Simulation summary

orthorhombic YPdAl, Alᵢ× defect, 24-atom supercell
functional: DFT-PBEsol
average DOS within approximately ±0.4 eV of the Fermi level: 0.549 states/eV per atom

Ca₃Mg₃In₂ (space group No. 189)
functional: MS0
average DOS within approximately ±0.4 eV of the Fermi level: 0.584 states/eV per atom

Ta₂WSe₄Te₂ (space group No. 156), V_Te× defect (site 2 of 2), 36-atom supercell
functional: DFT-r2SCAN
remark: doubtful: the cells may differ in a second way, such as a distortion that only some of them made, so their differences needn't come from the stated change
average DOS within approximately ±0.4 eV of the Fermi level: 0.471 states/eV per atom

Pt₇Sn (space group No. 225), Sb_Sn defect, sublattice concentration 1/4
functional: DFT-PBEsol
average DOS within approximately ±0.4 eV of the Fermi level: 0.966 states/eV per atom

SrMg₂InGe (space group No. 107), V_Sr× defect, 25-atom supercell
functional: optB88-vdW
average DOS within approximately ±0.4 eV of the Fermi level: 0.289 states/eV per atom

Sc₂Pd₁₂BiSb (space group No. 139)
functional: DFT-r2SCAN
average DOS within approximately ±0.4 eV of the Fermi level: 0.393 states/eV per atom
ScPd₆Sb–ScPd₆Bi mixing energy (P4/mmm endmembers as reference): 0.488 meV per atom

hexagonal TiB₂, Ca_Ti defect, sublattice concentration 1/8
functional: DFT-PBEsol
average DOS within approximately ±0.4 eV of the Fermi level: 0.177 states/eV per atom

Sr2InAs2 (space group Cc), neutral In vacancy, 30-atom cell
functional: DFT-r2SCAN
average DOS within approximately ±0.4 eV of the Fermi level: 0.169 states/eV per atom

AgCu2Al2 (space group P4/mbm), neutral Al-on-Ag antisite, 40-atom cell
functional: BLYP
average DOS within approximately ±0.4 eV of the Fermi level: 0.289 states/eV per atom

CsCl-type CoSi (space group No. 221), Al_Co defect, sublattice concentration 1/16
functional: WC
average DOS within approximately ±0.4 eV of the Fermi level: 0.752 states/eV per atom
degree of spin polarisation around E_F: -19.29 %
total spin magnetic moment of the cell: 3.905 Bohr magnetons
largest local spin magnetic moment μ_spin: 0.301 Bohr magnetons

Ga₆N₂As₃Sb (space group No. 25)
functional: DFT-PBEsol
average DOS within approximately ±0.4 eV of the Fermi level: 0.096 states/eV per atom
arithmetic mean of the Voigt and Reuss shear moduli: 45.18 GPa
aggregate Young's modulus Y (VRH): 114.6 GPa
maximum zone-centre vibrational frequency of the computational cell: 577.1 cm⁻¹
ν (Hill average): 0.269
aggregate compressional wave velocity V_P: 4.963 km/s

Ru₄Ir₅ (space group No. 139), V_Ir× defect (next to 6 Ir and 6 Ru), 27-atom supercell
functional: DFT-HSE06
average DOS within approximately ±0.4 eV of the Fermi level: 0.747 states/eV per atom